When InAl3PAs3 in Pmm2 (at 2 GPa) is calculated with PBEsol (remark: doubtful), the mean electronic relative permittivity is 9.945 and the long-wavelength refractive index (mean over directions) is 3.154. When tetragonal Ti3MoRu2 in P4/mmm, tetragonal is calculated with HSE06, the volume is 14.7 Å³/atom. We ran r2SCAN+D3(BJ) on SnPdTe3S in Cm (remark: doubtful) and found that its volume is 25.3 Å³/atom. When hexagonal TaNi5 in P-62m, hexagonal is calculated with HISS (remark: without LO-TO splitting), the highest zone-center phonon is 302 cm-1. We ran LAK on tetragonal Ca2AuAg in P4/mmm, tetragonal and found that its density of states within about 0.2 eV of the Fermi level is 0.710 states/eV per atom and its mean Fermi velocity is 6.090 10⁵ m/s. When monoclinic KNa2POS3 in Cm, monoclinic (biaxially strained by +1.5% in the (001) plane) is calculated with r2SCAN, the volume is 22.2 Å³/atom. When ZnSiAs2 in R3m (at 6 GPa) is calculated with r2SCAN, the lattice constant a is 3.863 Å, the lattice constant c is 18.80 Å, the density is 4.986 g/cm³, the mean distance to the nearest neighbour is 2.309 Å, the shortest distance from Zn to its first shell of neighbours is 2.316 Å and the longest distance from Zn to its first shell of neighbours is 2.441 Å. Experiment gives ZnSiAs2 (chalcopyrite, I-42d) at ambient pressure a density of 4.7 g/cm³. We ran r2SCAN on trigonal LaZrNi2Ge2 in P-3m1, trigonal and found that its formation energy is -0.81 eV/atom. We ran r2SCAN+D3(BJ) on orthorhombic AlBN2 in Pmc21, orthorhombic and found that its theoretical smallest direct gap is 5.261 eV. We ran LDA on monoclinic Mg2CdTeSe2 in Cc, monoclinic (remark: doubtful) and found that its hole mass (harmonic mean over directions) is 0.379 m_e. When rhombohedral InGa3As2Sb2 in R3m, rhombohedral is calculated with HSE06, the formation energy is -0.31 eV/atom. We ran HSE12 on ScNbV4 in F-43m and found that its volume is 15.8 Å³/atom. We ran r2SCAN on rhombohedral ScWN3 in R3c, rhombohedral (remark: doubtful) and found that its hole mass (harmonic mean over directions) is 1.429 m_e. When orthorhombic Y4Te5Se3 in Fmm2, orthorhombic is calculated with PBEsol, the bulk modulus is 71 GPa. We ran MACE-MPA-0 (machine-learned potential) on tetragonal NiPt5Fe2 in I4/mmm, tetragonal and found that its volume is 14.4 Å³/atom. When MoZnSb in I4mm is calculated with PET-OMAD-S (machine-learned potential), the formation energy is 0.11 eV/atom. When monoclinic Sn2GeSiO8 in C2/m, monoclinic is calculated with r2SCAN+rVV10, the electron effective mass is 0.26 m_e. We ran MS-B86bl on triclinic WHfTiO6 in P1, triclinic and found that its theoretical band gap is 0.20 eV. When HgZn3Te4 in Cm is calculated with PBEsol, the volume is 29.5 Å³/atom. When cubic Co8N in Fm-3m, cubic (under +1.5% shear between [001] and [110]) is calculated with PBEsol, the magnetic moment is 1.22 μB/atom. When rhombohedral BaHfSb2 in R-3m, rhombohedral is calculated with HSE06, the density of states within about 0.2 eV of the Fermi level is 0.139 states/eV per atom. We ran SevenNet-l3i5+D3(BJ) (machine-learned potential) on tetragonal Sr4CdS5 in I4/mmm, tetragonal and found that its elastic constant C44 is 21.09 GPa, its Poisson's ratio (Hill average) is 0.275, its longitudinal speed of sound in a polycrystal is 4.832 km/s, its transverse speed of sound in a polycrystal is 2.693 km/s and its elastic Debye temperature is 302.7 K. When rhombohedral Cd5STe4 in R3m, rhombohedral (+0.8% [1-100] uniaxial strain) is calculated with PBEsol, the theoretical band gap is 0.25 eV. When rhombohedral CGe2Si2 in R3m, rhombohedral is calculated with r2SCAN, the lowest optical phonon at the zone centre (negative if imaginary) is 61.61 cm⁻¹.